First-principles data

At the PBE0-D3(BJ)//ωB97X-D3(BJ) level, the gas-phase ion-pair formation e⁻ + Ru(allyl)Cl(CO)3 → RuCl(CO)3⁻ + allyl⁺ + e⁻ (remark: not checked against measurements) shows a thermochemical threshold at 0 K of 7.89 eV.

According to r2SCAN ΔSCF on r2SCAN+rVV10 geometries, a C atom (in CHF2; bonded to H and 2 F, and to Ru of the surface) of reacted CF2 (turned into CHF2 (with H from the slab, on Ru)) on Ru(0001), with a full layer of H in fcc hollows (coverage 0.99 per nm²) (remark: its lab check passed, but had no case like this; other products may be lower) has a C 1s binding energy (referenced to the Fermi level, calibrated to one measured line) of 287.11 eV.

According to HSE06 ΔSCF, a Si atom (bonded to 3 O at 1.67 to 1.70 Å and 1 Hf at 2.79 Å; 1.7 Å from the defect's centre; 0.6 Å into the amorphous SiO2 from the interface) at an O vacancy (charge 0; 0.5 Å into the monoclinic HfO2 from the interface) in a stack of layer of (001)-oriented m-HfO$_2$ with an amorphous SiO$_2$ underlayer (remark: atoms' shifts narrowly missed their lab check; one small model of the interface; the frozen core made Si's shifts 12% too large in test molecules) has a Si 2p chemical shift relative to the same atom in the absence of the defect of -1.83 eV.

According to ωB97M-V//PBE0-D3(BJ), the gas-phase reaction TeCl(NEtMe) → TeCl + NEtMe (remark: not checked against measurements; spin-orbit coupling is treated only roughly) has a DH_298 (bond dissociation enthalpy) of 186.8 kJ mol⁻¹, a Δ$_r$G (298 K, 1 bar) of 136 kJ mol⁻¹, a Δ$_r$G (500 K, 1 bar) of 101 kJ mol⁻¹ and a Δ$_r$G (700 K, 1 bar) of 67 kJ mol⁻¹.